Simulation summary

Calculations on the MoₓW₁₋ₓSe₂ (x = 0.5)/MoTe₂ vdW heterojunction with r2SCAN+rVV10 yield a binding energy per unit area of 17.20 meV/Å², a d_interlayer of 3.725 Å and a dipole-induced potential step at the interface of 0.044 eV.

Calculations on the crystalline W₃Zr/a-ZrO₂ interface, with 4.5 interfacial O atoms per nm² with r2SCAN with HSE06 band edges (remark: a learned potential made the glass; doubtful) yield a p-type barrier height of 4.102 eV.

Calculations on LaScO₃(100) with a CuAu(101) overlayer with r2SCAN+rVV10 (remark: this method failed a lab check: a work of adhesion's change between two substrates) yield a work of separation W_sep of 1.06 J m-2, an adhesion energy Wad (capped at twice the metal's surface energy) of 1.06 J m-2 and a contact angle of 104 °.

With r2SCAN+rVV10, we obtain for anatase-type TiO₂(101) with a Pt(111) overlayer a vertical distance across the interface of 2.07 Å.

Calculations on tetragonal Y₂BiO₂(001) on an orthorhombic SrRuO₃(010) substrate with r2SCAN+rVV10 yield a work of separation W_sep of 4.27 J m-2, a smallest cross-interface atomic separation of 2.36 Å and a Φ(film) − Φ(substrate) of -0.84 eV.

With r2SCAN+rVV10, we obtain for cubic TbHg(100) on a hexagonal Si₃N₄(101̄0) substrate a smallest cross-interface atomic separation of 2.24 Å and an interfacial dipole shift of -1.50 eV.

Calculations on hexagonal Y₅Ge₃(101̄0) on a cubic La₂Hf₂O₇(110) substrate with r2SCAN+rVV10 (remark: this method failed a lab check: work of separation) yield a work of separation W_sep of 1.14 J m-2.

Calculations on A15 Cr₃Si(100)/orthorhombic Sr₃GeO(010) with r2SCAN+rVV10 with HSE06 band edges (remark: this method failed a lab check: a barrier's change between two metals on one substrate) yield an n-type barrier height of 0.73 eV and a p-type barrier height of -0.07 eV.

With r2SCAN with HSE06 band edges, we obtain for a Hf₂Ga₃ contact to AlGaN₂(0001̄) (remark: this method failed its lab check) an n-type barrier height of 1.96 eV and a p-type barrier height of 2.22 eV.

With dielectric-dependent PBE0, we obtain for the a-Hf₀.₅Y₀.₅O₁.₀₇N₀.₄₆/GaN heterojunction (remark: a learned potential made the glass) a calculated insulator band gap of 4.178 eV.

With r2SCAN+rVV10, we obtain for rhombohedral MoB₂(101̄1) on a rhombohedral GeTe(112̄0) substrate (remark: this method failed a lab check: work of separation) a work of separation W_sep of 2.05 J m-2.

Calculations on TiAl(101) on Si-ended W5Si3(110) (W5Si3 structure) with r2SCAN+rVV10 (remark: this method failed its lab check) yield a work of separation W_sep of 3.50 J m-2, an adhesion energy Wad (capped at twice the metal's surface energy) of 3.50 J m-2 and a contact angle of 45 °.

With r2SCAN+rVV10 with HSE06 band edges, we obtain for orthorhombic FeB(001)/rhombohedral NaNO₃(112̄0) (remark: this method failed a lab check: a barrier's change between two metals on one substrate) an n-type barrier height of 2.03 eV and a p-type barrier height of 3.10 eV.

With r2SCAN+rVV10, we obtain for cubic ScAl₃(110) on a chalcopyrite CuAlTe₂(110) substrate (remark: this method failed a lab check: work of separation) a work of separation W_sep of 1.47 J m-2.

Calculations on the Ruddlesden-Popper Ca₃Ti₂O₇(100)/trigonal Si₃N₄(101̄0) interface with r2SCAN+rVV10 with HSE06 band edges yield a valence band offset of the film with respect to the substrate of -1.53 eV and a conduction band offset of the film with respect to the substrate of -3.64 eV.

With r2SCAN with HSE06 band edges, we obtain for a LaC₂ contact to 6H-SiC(0001) (remark: this method failed its lab check) an n-type barrier height of 0.74 eV and a p-type barrier height of 2.17 eV.

With r2SCAN+rVV10, we obtain for the tetragonal ZnGeAs₂(110)/tetragonal AlGaAs₂(112) [zincblende (110)] interface, fit 2 (remark: not checked against measurements) a valence band offset of the film with respect to the substrate of 0.37 eV and a conduction band offset of the film with respect to the substrate of -0.41 eV.

Calculations on cubic K₂Se(111) on a trigonal BaMg₂Sb₂(0001) substrate with r2SCAN+rVV10 yield a work of separation W_sep of 0.48 J m-2, a smallest cross-interface atomic separation of 2.60 Å and an interfacial dipole shift of -2.38 eV.

With r2SCAN+rVV10 with HSE06 band edges, we obtain for Fddd SrN6(011) on Pnma Sb2Se3(100) a valence band offset of the film with respect to the substrate of -1.85 eV and a conduction band offset of the film with respect to the substrate of 1.72 eV.

With r2SCAN+rVV10 with HSE06 band edges, we obtain for cubic ScS(100)/tetragonal BaHfN₂(001) (remark: this method failed a lab check: a barrier's change between two metals on one substrate) an n-type barrier height of 0.57 eV and a p-type barrier height of 1.57 eV.

With r2SCAN, we obtain for a VGe₂ contact to AlGaAs₂(001) a specific interfacial energy of 1.13 J m-2.

Calculations on an InBi contact to AlGaAs₂(001) with r2SCAN with HSE06 band edges (remark: this method failed its lab check) yield an n-type barrier height of 1.20 eV and a p-type barrier height of 0.53 eV.

With r2SCAN+rVV10, we obtain for tetragonal CuGaSe₂(101) on a tetragonal ZnSiAs₂(101) substrate, fit 2 an ideal work of separation of 0.81 J m-2, a min. cross-interface atomic distance of 2.39 Å and a potential step due to the interface dipole of -0.16 eV.

Calculations on R-3m MoB2(10-14) on R-3m KLaO2(10-14) with r2SCAN+rVV10 yield a smallest cross-interface atomic separation of 1.98 Å and an interfacial dipole shift of 3.39 eV.